Relaxed structures from a DFT study of O on Sb's site at the intrinsic stacking fault on (111) in AlSb (F-43m)

They can include metastable forms, forms that only their symmetry keeps from distorting, and reference structures, such as a clean host or a free molecule. Many lattices were held, and may come from another functional. Learned potentials proposed many of the starting structures, and made any amorphous part.

A periodic cell with the fault and a point defect at one site (96 Al, 1 O and 95 Sb atoms, charge +1), relaxed in r2SCAN:
192
Lattice="13.1117 -7.5701 0 0 15.1401 0 0 0 28.5801" pbc="T T T"
Sb 6.561 -3.782 2.671
Sb 10.931 -3.78 2.656
Sb 0.003 0.003 2.659
Sb 4.369 0.003 2.659
Sb 8.736 0.006 2.66
Sb 2.186 3.79 2.661
Sb 6.552 3.79 2.657
Sb 10.922 3.788 2.671
Sb 0.002 7.581 2.661
Sb 4.369 7.581 2.661
Sb 8.747 7.576 2.66
Sb 2.186 11.353 2.651
Al 2.186 -1.262 3.549
Al 10.927 -1.253 3.544
Al 6.556 6.317 3.544
Al 8.751 -5.042 3.559
Al 6.552 -1.255 3.556
Al 0.002 2.528 3.554
Al 4.37 2.528 3.554
Al 8.732 2.528 3.559
Al 2.186 6.316 3.55
Al 10.931 6.315 3.557
Al 0 10.106 3.562
Al 4.371 10.106 3.562
Sb 8.757 -5.032 6.239
Sb 2.185 -1.243 6.231
Sb 6.552 -1.242 6.235
Sb 10.927 -1.238 6.221
Sb 0.002 2.542 6.233
Sb 4.369 2.542 6.233
Sb 8.725 2.538 6.24
Sb 2.186 6.333 6.227
Sb 6.556 6.332 6.221
Sb 10.93 6.328 6.235
Sb 0 10.13 6.243
Sb 4.371 10.13 6.243
Al 10.942 -6.296 7.144
Al 8.743 -2.501 7.111
Al 2.185 1.28 7.122
Al 6.54 1.274 7.144
Al 10.924 1.288 7.111
Al -0.001 5.071 7.112
Al 4.372 5.071 7.113
Al 8.739 5.069 7.111
Al 2.185 8.859 7.115
Al 6.559 8.858 7.111
Al 4.368 -2.484 7.152
Al 0.003 12.656 7.152
Sb 10.954 -6.293 9.831
Sb 4.363 -2.451 9.844
Sb 8.741 -2.49 9.786
Sb 13.107 -2.489 9.789
Sb 2.185 1.303 9.804
Sb 6.527 1.277 9.832
Sb 10.922 1.303 9.787
Sb 4.375 5.081 9.789
Sb 8.741 5.08 9.786
Sb 2.185 8.87 9.79
Sb 6.559 8.873 9.787
Sb 0.007 12.689 9.844
Al 10.921 -3.757 10.678
Al 6.553 -3.742 10.682
Al 8.74 0.034 10.679
Al 13.108 0.039 10.671
Al 2.185 3.824 10.678
Al 6.561 3.813 10.678
Al 10.93 3.828 10.682
Al 4.374 7.608 10.671
Al 8.742 7.604 10.679
Al 2.185 11.39 10.699
Al 0.042 0.07 10.808
Al 4.328 0.07 10.809
Sb 10.922 -3.759 13.365
Sb 6.553 -3.723 13.373
Sb 8.749 0.034 13.369
Sb 13.1 0.06 13.358
Sb 6.559 3.811 13.366
Sb 10.929 3.847 13.373
Sb 2.185 3.884 13.357
Sb 4.382 7.63 13.358
Sb 8.732 7.604 13.369
Sb 2.185 11.397 13.393
Sb 0.125 0.136 13.545
Sb 4.243 0.136 13.546
Al 10.931 -6.295 14.237
Al 13.091 -2.46 14.242
Al 4.367 -2.445 14.245
Al 6.549 1.275 14.237
Al 4.39 5.11 14.242
Al 0.003 12.695 14.245
Al 8.749 -2.489 14.263
Al 10.925 1.317 14.259
Al 8.732 5.081 14.263
Al 2.185 8.862 14.262
Al 6.556 8.886 14.259
Al 2.182 1.584 14.727
O 2.18 2.005 16.423
Sb 10.868 -6.263 16.935
Sb 10.952 1.225 16.948
Sb 6.616 1.307 16.936
Sb 0.025 4.994 16.918
Sb 4.344 4.992 16.918
Sb 6.532 8.794 16.948
Sb 0.016 12.548 16.938
Sb 4.356 12.546 16.938
Sb 8.733 -2.536 16.954
Sb 8.749 5.033 16.954
Sb 2.186 8.809 16.951
Al 2.183 3.445 17.411
Al 0.023 7.511 17.848
Al 4.348 7.51 17.847
Al 10.937 -3.748 17.871
Al 8.773 -0.024 17.872
Al 10.906 3.736 17.871
Al 6.545 3.822 17.872
Al 8.711 7.546 17.872
Al 2.186 11.302 17.91
Al 6.577 11.305 17.871
Al 4.816 -0.255 18.026
Al 12.673 7.32 18.024
Sb 2.185 3.633 20.236
Sb 10.925 -3.81 20.536
Sb 8.745 -0.03 20.542
Sb 10.929 3.737 20.54
Sb 6.558 3.76 20.537
Sb 0.008 7.51 20.516
Sb 4.363 7.51 20.516
Sb 8.738 7.54 20.542
Sb 6.553 11.307 20.54
Sb 4.365 -0.028 20.597
Sb 2.186 11.286 20.562
Sb 0.007 15.113 20.596
Al 2.186 6.156 21.298
Al 10.933 -1.292 21.438
Al 0.033 2.538 21.393
Al 4.339 2.538 21.392
Al 8.735 2.492 21.44
Al 13.105 2.455 21.44
Al 6.551 6.278 21.438
Al 4.378 10.025 21.439
Al 8.749 10.062 21.44
Al 2.186 13.794 21.445
Al 6.585 -1.319 21.451
Al 10.899 6.252 21.451
Sb 2.186 6.236 24.006
Sb 6.556 -1.29 24.118
Sb 10.93 -1.285 24.109
Sb 0.011 2.505 24.072
Sb 4.36 2.505 24.072
Sb 8.74 2.5 24.109
Sb 6.554 6.285 24.109
Sb 10.928 6.28 24.117
Sb 0 10.055 24.107
Sb 4.372 10.055 24.107
Sb 8.743 10.07 24.109
Sb 2.186 13.854 24.113
Al 8.749 -2.547 25.006
Al 2.186 1.247 24.991
Al 6.545 1.246 24.985
Al 10.923 1.236 25.008
Al 0.011 5.023 24.985
Al 4.361 5.023 24.985
Al 8.735 5.023 25.006
Al 2.186 8.762 24.954
Al 6.56 8.806 25.008
Al 10.938 8.816 24.985
Al 0.002 12.581 25.003
Al 4.37 12.581 25.002
Sb 2.186 8.801 27.639
Sb 8.742 -2.534 27.678
Sb 2.186 1.252 27.665
Sb 6.549 1.253 27.661
Sb 10.925 1.25 27.679
Sb 0.005 5.037 27.662
Sb 4.366 5.037 27.662
Sb 8.741 5.037 27.678
Sb 6.558 8.821 27.68
Sb 10.935 8.823 27.661
Sb 0 12.601 27.675
Sb 4.371 12.601 27.675
Al 10.933 -3.794 28.56
Al 4.368 -0.011 28.562
Al 8.735 -0.006 28.564
Al 2.186 3.776 28.565
Al 6.55 3.776 28.56
Al 10.925 3.774 28.574
Al 0.003 7.56 28.563
Al 4.369 7.56 28.563
Al 8.749 7.564 28.564
Al 2.186 11.327 28.55
Al 6.559 11.344 28.574
Al 0.003 15.129 28.563

A periodic cell with the fault and a point defect at one site (96 Al, 1 O and 95 Sb atoms, charge +1), relaxed in r2SCAN:
192
Lattice="13.1117 -7.5701 0 0 15.1401 0 0 0 28.5801" pbc="T T T"
Sb 6.553 -3.784 2.657
Sb 10.924 -3.784 2.662
Sb -0.001 -0.001 2.659
Sb 4.371 0 2.654
Sb 8.739 0.002 2.657
Sb 2.186 3.786 2.659
Sb 6.557 3.786 2.652
Sb 10.926 3.785 2.657
Sb -0.001 7.573 2.661
Sb 4.37 7.57 2.657
Sb 8.738 7.569 2.66
Sb 2.185 11.354 2.652
Al 2.186 -1.263 3.541
Al 6.555 -1.261 3.543
Al 10.924 -1.259 3.545
Al 0 2.524 3.544
Al 4.372 2.523 3.541
Al 8.74 2.525 3.545
Al 2.185 6.311 3.545
Al 6.554 6.307 3.546
Al 10.924 6.308 3.545
Al 0 10.096 3.546
Al 4.368 10.093 3.545
Al 8.738 10.093 3.545
Sb 13.109 -5.045 6.224
Sb 6.553 -1.26 6.222
Sb 10.922 -1.256 6.223
Sb 4.372 2.525 6.223
Sb 8.741 2.526 6.225
Sb 2.185 6.311 6.223
Sb 6.557 6.308 6.225
Sb 10.924 6.307 6.223
Sb 0.001 10.093 6.225
Sb 4.368 10.093 6.225
Sb 8.734 10.094 6.223
Sb 2.184 13.877 6.223
Al 4.37 -2.524 7.109
Al 8.738 -2.521 7.107
Al 13.109 -2.518 7.102
Al 2.185 1.262 7.1
Al 6.556 1.263 7.109
Al 10.926 1.266 7.115
Al 4.37 5.049 7.107
Al 8.741 5.047 7.117
Al 13.109 5.046 7.107
Al 2.185 8.832 7.117
Al 6.552 8.83 7.115
Al 10.921 8.832 7.101
Sb 8.733 -2.519 9.784
Sb 13.099 -2.514 9.779
Sb 2.184 1.263 9.792
Sb 6.564 1.268 9.791
Sb 10.928 1.271 9.796
Sb 8.746 5.048 9.798
Sb 4.375 5.051 9.787
Sb 2.186 8.827 9.798
Sb 6.548 8.825 9.796
Sb 10.912 8.838 9.779
Sb -0.001 12.611 9.787
Sb 4.369 12.607 9.791
Al 10.917 -3.779 10.67
Al 4.383 -0.007 10.661
Al 8.748 0.002 10.685
Al 13.108 0.004 10.691
Al 2.178 3.804 10.653
Al 6.558 3.791 10.687
Al 10.93 3.791 10.707
Al 4.367 7.564 10.707
Al 8.737 7.571 10.691
Al 13.092 7.567 10.652
Al 6.558 11.348 10.685
Al 2.182 11.351 10.687
Sb 10.905 -3.773 13.355
Sb 4.419 -0.029 13.386
Sb 8.758 0.001 13.377
Sb 13.107 -0.001 13.381
Sb 6.566 3.801 13.379
Sb 10.946 3.801 13.402
Sb 2.172 3.875 13.364
Sb 4.367 7.546 13.402
Sb 13.027 7.537 13.364
Sb 8.74 7.575 13.381
Sb 2.176 11.337 13.379
Sb 6.563 11.34 13.377
Al 2.157 1.278 13.697
Al 10.888 -6.263 14.306
Al 8.731 -2.518 14.286
Al 13.053 -2.513 14.306
Al 6.592 1.285 14.257
Al 10.937 1.275 14.294
Al 4.395 5.029 14.345
Al 8.755 5.058 14.295
Al 2.182 8.814 14.295
Al 6.549 8.815 14.294
Al 0.027 12.605 14.345
Al 4.368 12.573 14.257
Sb 6.606 1.315 16.946
Sb 4.35 12.547 16.946
Sb 10.958 -6.278 16.978
Sb 13.101 -2.565 16.979
Sb 8.705 -2.502 16.97
Sb 10.984 1.331 16.978
Sb 4.172 4.826 17.013
Sb 8.738 5.047 16.977
Sb 6.526 8.748 16.978
Sb 2.184 8.835 16.977
Sb 0.092 12.9 17.013
O 1.503 1.657 17.51
Al 10.882 -3.759 17.86
Al 8.799 0.028 17.873
Al 0.268 0.475 17.861
Al 1.909 3.317 17.861
Al 6.51 3.834 17.88
Al 11.012 3.909 17.855
Al 4.308 7.435 17.856
Al 0.017 7.543 17.868
Al 8.774 7.57 17.868
Al 6.561 11.292 17.873
Al 2.12 11.371 17.88
Al 4.811 -0.254 18.044
Sb 10.934 -3.789 20.54
Sb 0.023 0.045 20.511
Sb 8.754 0.008 20.542
Sb 2.158 3.743 20.511
Sb 6.563 3.789 20.545
Sb 10.946 3.803 20.526
Sb 4.365 7.544 20.526
Sb 0.001 7.563 20.538
Sb 8.748 7.573 20.538
Sb 2.186 11.347 20.545
Sb 6.556 11.34 20.542
Sb 4.358 0.008 20.607
Al 8.754 -5.047 21.438
Al 6.587 -1.279 21.443
Al 10.934 -1.272 21.438
Al 8.759 2.537 21.423
Al 4.364 2.565 21.44
Al 2.18 6.276 21.403
Al 6.561 6.313 21.434
Al 10.952 6.329 21.402
Al -0.001 10.087 21.434
Al 4.368 10.072 21.423
Al 2.146 13.864 21.44
Al -0.001 2.524 21.494
Sb 2.187 -1.26 24.11
Sb 6.561 -1.265 24.113
Sb 10.928 -1.26 24.11
Sb 4.37 2.521 24.11
Sb 8.749 2.529 24.097
Sb 2.185 6.292 24.084
Sb 6.559 6.309 24.105
Sb 10.941 6.317 24.084
Sb 0.001 10.09 24.105
Sb 4.369 10.083 24.097
Sb 8.741 10.091 24.11
Sb 13.101 -5.04 24.151
Al 8.749 -2.528 25.003
Al 2.182 1.263 25.006
Al 6.563 1.267 24.99
Al 10.928 1.263 24.999
Al 4.372 5.048 24.995
Al 0.001 5.055 25.013
Al 8.754 5.055 24.984
Al 2.185 8.817 24.984
Al 6.555 8.83 24.999
Al 10.92 8.826 25.013
Al 0 12.616 24.995
Al 4.37 12.608 24.99
Sb 8.741 -2.523 27.676
Sb 2.186 1.261 27.678
Sb 6.558 1.262 27.665
Sb 10.927 1.263 27.673
Sb 4.371 5.047 27.669
Sb 8.745 5.049 27.662
Sb 0 5.052 27.684
Sb 2.185 8.827 27.662
Sb 6.554 8.831 27.673
Sb 10.922 8.829 27.684
Sb 0 12.617 27.669
Sb 4.371 12.615 27.666
Al 10.927 -3.785 28.566
Al 4.373 -0.001 28.557
Al 8.742 0.002 28.561
Al 2.187 3.786 28.563
Al 6.559 3.787 28.554
Al 10.926 3.787 28.56
Al 0 7.575 28.566
Al 4.369 7.57 28.56
Al 8.737 7.567 28.565
Al 2.185 11.351 28.553
Al 6.555 11.354 28.561
Al 0 15.139 28.564

A periodic cell with the fault and a point defect at one site (96 Al, 1 O and 95 Sb atoms, charge +1), relaxed in r2SCAN:
192
Lattice="13.1117 -7.5701 0 0 15.1401 0 0 0 28.5801" pbc="T T T"
Sb 10.91 -3.775 2.649
Sb 4.382 -0.006 2.629
Sb 2.186 3.798 2.629
Sb 6.573 3.795 2.649
Sb 13.101 7.564 2.629
Sb 2.186 11.336 2.649
Sb 8.751 -0.003 2.664
Sb 13.11 0.01 2.664
Sb 10.919 3.779 2.664
Sb 4.373 7.58 2.664
Sb 8.732 7.567 2.664
Sb 6.564 11.349 2.664
Al 13.106 -5.043 3.473
Al 6.563 -1.265 3.539
Al 4.377 2.527 3.473
Al 2.186 6.317 3.539
Al 10.919 6.304 3.539
Al 2.186 13.871 3.473
Al 10.938 -1.26 3.569
Al 8.737 2.513 3.569
Al 13.105 2.532 3.569
Al 6.545 6.31 3.569
Al 4.378 10.102 3.569
Al 8.746 10.084 3.569
Sb 13.052 -5.013 6.175
Sb 6.561 -1.266 6.217
Sb 4.429 2.557 6.175
Sb 2.185 6.315 6.217
Sb 10.919 6.304 6.217
Sb 2.185 13.809 6.175
Sb 10.94 -1.266 6.255
Sb 8.729 2.512 6.255
Sb 13.107 2.538 6.255
Sb 6.54 6.303 6.255
Sb 4.374 10.107 6.255
Sb 8.751 10.082 6.255
Al 2.185 1.261 6.497
Al 8.744 -2.526 7.124
Al 10.926 1.261 7.149
Al 8.737 5.044 7.123
Al 2.185 8.835 7.124
Al 6.555 8.831 7.149
Al 4.391 -2.506 7.153
Al 6.549 1.234 7.153
Al 0.026 5.055 7.153
Al 4.343 5.055 7.153
Al 13.09 5.065 7.152
Al 10.932 8.804 7.152
Sb 11.164 -6.307 9.821
Sb 8.712 -2.509 9.79
Sb 4.247 -2.32 9.822
Sb 6.315 1.264 9.822
Sb 10.925 1.261 9.822
Sb 0.115 4.838 9.822
Sb 4.253 4.837 9.822
Sb 8.768 5.062 9.79
Sb 2.184 8.799 9.79
Sb 6.555 8.83 9.822
Sb 0.121 12.822 9.821
O 2.185 1.262 10.491
Al 10.916 -3.781 10.67
Al 6.472 -3.703 10.685
Al 8.626 0.03 10.685
Al 0.52 0.3 10.739
Al 3.849 0.299 10.739
Al 2.184 3.184 10.74
Al 6.564 3.789 10.671
Al 11.009 3.868 10.685
Al 0.029 7.456 10.685
Al 4.339 7.455 10.685
Al 8.854 7.6 10.685
Al 2.184 11.343 10.67
Sb 6.534 -3.773 13.364
Sb 10.91 -3.777 13.356
Sb 0.066 0.038 13.382
Sb 4.303 0.038 13.382
Sb 8.718 0.009 13.364
Sb 2.184 3.707 13.382
Sb 6.571 3.793 13.357
Sb 10.946 3.798 13.364
Sb 0 7.545 13.364
Sb 4.367 7.544 13.364
Sb 8.762 7.58 13.364
Sb 2.184 11.336 13.356
Al 10.925 1.261 14.248
Al 6.554 8.83 14.248
Al 10.946 -6.296 14.255
Al 8.726 -2.517 14.265
Al 13.109 -2.549 14.255
Al 6.534 1.274 14.255
Al 4.371 5.021 14.255
Al 8.754 5.054 14.266
Al 2.184 8.814 14.266
Al 0.021 12.627 14.255
Al 4.347 12.627 14.255
Al 2.184 1.261 14.443
Sb 10.936 -6.311 16.944
Sb 4.368 -2.514 16.944
Sb 8.742 -2.524 16.949
Sb 6.547 1.259 16.944
Sb 10.927 1.262 16.937
Sb 0.007 5.04 16.944
Sb 4.364 5.04 16.944
Sb 8.741 5.047 16.95
Sb 2.186 8.832 16.949
Sb 6.556 8.832 16.937
Sb 0.003 12.626 16.944
Sb 2.186 1.262 17.084
Al 6.553 -3.784 17.837
Al 10.931 -3.787 17.842
Al 8.74 0.002 17.838
Al 6.553 3.783 17.841
Al 10.93 3.786 17.838
Al -0.001 7.567 17.837
Al 4.372 7.567 17.838
Al 8.744 7.573 17.838
Al 2.186 11.359 17.842
Al 4.388 -0.01 17.887
Al 2.186 3.805 17.887
Al 13.095 7.56 17.887
Sb 6.556 -3.784 20.515
Sb 10.927 -3.784 20.518
Sb 8.742 0.002 20.515
Sb 6.557 3.786 20.518
Sb 10.929 3.786 20.515
Sb 0.001 7.57 20.515
Sb 4.372 7.57 20.515
Sb 8.743 7.572 20.515
Sb 2.186 11.356 20.518
Sb 4.381 -0.005 20.553
Sb 2.186 3.797 20.553
Sb 13.104 7.566 20.553
Al 8.741 -5.046 21.408
Al 13.108 -5.043 21.423
Al 6.567 -1.267 21.424
Al 10.927 -1.26 21.408
Al 4.376 2.527 21.423
Al 8.744 2.524 21.408
Al 2.186 6.321 21.424
Al 6.558 6.31 21.408
Al 10.918 6.303 21.424
Al 0.001 10.093 21.408
Al 4.373 10.093 21.408
Al 2.186 13.874 21.423
Sb 8.741 -5.044 24.087
Sb 13.109 -5.043 24.1
Sb 6.562 -1.263 24.1
Sb 10.926 -1.259 24.087
Sb 4.376 2.527 24.099
Sb 8.745 2.526 24.087
Sb 2.187 6.315 24.1
Sb 6.559 6.311 24.087
Sb 10.923 6.307 24.1
Sb 0.002 10.093 24.087
Sb 4.372 10.093 24.087
Sb 2.187 13.875 24.1
Al 10.923 -6.307 24.982
Al 4.375 -2.527 24.982
Al 8.746 -2.524 24.985
Al 2.187 1.263 24.976
Al 6.563 1.263 24.982
Al 10.928 1.263 24.98
Al 8.74 5.046 24.985
Al -0.001 5.053 24.982
Al 4.375 5.053 24.982
Al 2.187 8.837 24.985
Al 6.558 8.833 24.98
Al -0.001 12.613 24.982
Sb 8.74 -2.521 27.665
Sb 13.108 -2.515 27.662
Sb 2.187 1.263 27.654
Sb 6.565 1.263 27.662
Sb 10.928 1.263 27.662
Sb 8.745 5.049 27.665
Sb 13.109 5.04 27.662
Sb 4.377 5.055 27.662
Sb 2.186 8.83 27.665
Sb 6.557 8.833 27.662
Sb 10.919 8.833 27.662
Sb 4.376 12.61 27.662
Al 10.925 -3.782 28.546
Al 4.376 -0.001 28.529
Al 2.187 3.791 28.529
Al 6.56 3.788 28.546
Al 13.109 7.569 28.529
Al 2.187 11.353 28.546
Al 6.561 -3.788 28.56
Al 8.748 0 28.56
Al 10.924 3.782 28.56
Al -0.001 7.576 28.56
Al 4.374 7.577 28.56
Al 8.737 7.571 28.56

A periodic cell with the fault and a point defect at one site (96 Al, 1 O and 95 Sb atoms, charge +1), relaxed in r2SCAN:
192
Lattice="13.1117 -7.5701 0 0 15.1401 0 0 0 28.5801" pbc="T T T"
Al 10.965 -3.792 0.039
Al 0.02 0.011 0.006
Al 4.376 0.004 0.003
Al 2.192 3.788 0.003
Al 6.556 3.785 0.01
Al 2.198 11.392 0.039
Sb 6.587 -3.776 2.668
Sb 11.004 -3.803 2.741
Sb 0.031 0.018 2.699
Sb 4.389 0.01 2.691
Sb 8.77 0.002 2.667
Sb 2.204 3.796 2.691
Sb 6.561 3.788 2.699
Sb 10.95 3.797 2.653
Sb 0.024 7.591 2.668
Sb 4.387 7.593 2.667
Sb 8.764 7.584 2.653
Sb 2.209 11.43 2.741
Al 8.771 2.532 3.542
Al 6.578 6.33 3.542
Al 10.947 6.32 3.539
Al 8.775 -5.037 3.559
Al 6.583 -1.253 3.559
Al 10.96 -1.255 3.561
Al 4.368 2.521 3.592
Al 2.207 6.327 3.559
Al 0.025 10.117 3.559
Al 4.393 10.118 3.561
Al 2.209 -1.173 3.687
Al 0.089 2.499 3.687
Sb 8.789 -5.031 6.238
Sb 6.572 -1.248 6.235
Sb 10.961 -1.249 6.237
Sb 8.801 2.541 6.217
Sb 2.206 6.314 6.235
Sb 10.948 6.321 6.216
Sb 6.601 6.351 6.217
Sb 0.038 10.126 6.238
Sb 4.399 10.116 6.237
Sb 4.407 2.544 6.293
Sb 2.228 -1.089 6.434
Sb 0.172 2.473 6.434
Al 10.983 -6.305 7.101
Al 4.378 -2.506 7.133
Al 8.765 -2.502 7.107
Al 6.62 1.29 7.092
Al 10.97 1.274 7.127
Al 0.019 5.044 7.134
Al 4.427 5.088 7.092
Al 8.766 5.061 7.106
Al 2.216 8.841 7.107
Al 6.588 8.863 7.126
Al 0.031 12.663 7.101
Al 2.412 1.391 7.678
O 2.769 1.6 9.569
Sb 8.73 -2.545 9.78
Sb 4.263 -2.309 9.791
Sb 10.923 1.163 9.8
Sb 6.517 1.293 9.753
Sb 0.132 4.846 9.791
Sb 4.379 4.998 9.753
Sb 13.085 4.959 9.777
Sb 8.76 5.057 9.782
Sb 2.161 8.833 9.78
Sb 6.469 8.878 9.8
Sb 10.837 8.852 9.778
Al 4.056 0.413 10.393
Al 2.387 3.308 10.394
Al 10.939 -3.777 10.706
Al 6.472 -3.686 10.69
Al 8.678 -0.037 10.692
Al 10.885 3.698 10.712
Al 6.584 3.801 10.661
Al 0.044 7.448 10.69
Al 4.307 7.534 10.692
Al 8.646 7.578 10.712
Al 2.198 11.362 10.706
Al 12.58 7.263 10.914
Sb 4.251 0.058 13.156
Sb 2.176 3.654 13.157
Sb 6.546 3.779 13.343
Sb 10.887 -3.799 13.379
Sb 8.675 -0.019 13.368
Sb 13.082 -0.042 13.366
Sb 10.887 3.743 13.39
Sb 4.321 7.523 13.368
Sb 8.685 7.557 13.39
Sb 2.154 11.328 13.378
Sb 6.504 11.351 13.366
Sb 13.056 7.538 13.472
Al 4.321 -2.471 14.189
Al 6.461 1.249 14.2
Al 0.02 4.978 14.189
Al 4.313 4.971 14.201
Al 8.693 -2.536 14.277
Al 10.88 1.212 14.276
Al 2.175 1.256 14.302
Al 8.711 5.029 14.293
Al 13.074 4.979 14.308
Al 2.15 8.797 14.277
Al 6.489 8.817 14.276
Al 10.848 8.833 14.308
Sb 4.34 -2.505 16.897
Sb 6.504 1.239 16.903
Sb 0 5.012 16.897
Sb 4.325 5.014 16.904
Sb 8.716 -2.543 16.957
Sb 2.147 1.24 16.976
Sb 10.895 1.232 16.96
Sb 8.708 5.028 16.971
Sb 13.077 5.019 16.983
Sb 2.156 8.82 16.957
Sb 6.514 8.82 16.96
Sb 10.885 8.816 16.983
Al 10.918 -3.789 17.842
Al 8.694 -0.015 17.838
Al 13.09 -0.035 17.836
Al 6.509 3.759 17.825
Al 4.334 7.537 17.838
Al 2.177 11.35 17.842
Al 6.514 11.354 17.836
Al 4.344 -0.013 17.861
Al 2.161 3.769 17.862
Al 10.89 3.755 17.869
Al 13.071 7.547 17.87
Al 8.696 7.554 17.869
Sb 10.917 -3.787 20.52
Sb 4.356 -0.009 20.537
Sb 8.714 -0.008 20.519
Sb 13.096 -0.018 20.518
Sb 2.17 3.778 20.537
Sb 6.532 3.771 20.509
Sb 10.907 3.772 20.542
Sb 4.35 7.551 20.519
Sb 8.719 7.56 20.542
Sb 13.093 7.559 20.543
Sb 2.178 11.349 20.52
Sb 6.533 11.351 20.518
Al 13.096 -5.052 21.429
Al 6.542 -1.273 21.436
Al 10.907 -1.265 21.418
Al 4.357 2.516 21.429
Al 8.715 2.513 21.422
Al 13.104 2.511 21.413
Al 2.168 6.302 21.436
Al 6.533 6.292 21.422
Al 10.907 6.298 21.437
Al 4.357 10.079 21.418
Al 8.726 10.093 21.413
Al 2.172 13.868 21.429
Sb 8.742 -5.047 24.097
Sb 13.11 -5.046 24.108
Sb 6.559 -1.269 24.119
Sb 10.923 -1.263 24.1
Sb 4.368 2.522 24.109
Sb 8.731 2.519 24.103
Sb 2.181 6.315 24.119
Sb 6.547 6.302 24.103
Sb 10.92 6.305 24.117
Sb 0 10.094 24.097
Sb 4.368 10.091 24.1
Sb 2.185 13.877 24.108
Al 10.927 -6.306 25.003
Al 8.751 -2.53 25.014
Al 13.108 -2.522 25.005
Al 2.184 1.261 25
Al 6.551 1.258 25.009
Al 10.925 1.262 24.988
Al 4.365 5.045 25.009
Al 8.731 5.041 25.002
Al 2.184 8.844 25.014
Al 6.556 8.83 24.988
Al 0.002 12.617 25.003
Al 4.369 12.613 25.005
Sb 10.944 -6.302 27.687
Sb 4.384 -2.517 27.688
Sb 8.775 -2.532 27.701
Sb 2.197 1.268 27.682
Sb 6.563 1.263 27.691
Sb 10.937 1.267 27.668
Sb 8.74 5.046 27.684
Sb 0.012 5.055 27.688
Sb 4.375 5.052 27.691
Sb 6.566 8.838 27.668
Sb 2.195 8.865 27.701
Sb 0.014 12.629 27.687
Al 6.575 -3.781 28.569
Al 8.758 0.001 28.568
Al 10.938 3.792 28.557
Al 0.013 7.584 28.569
Al 4.38 7.584 28.568
Al 8.753 7.576 28.557
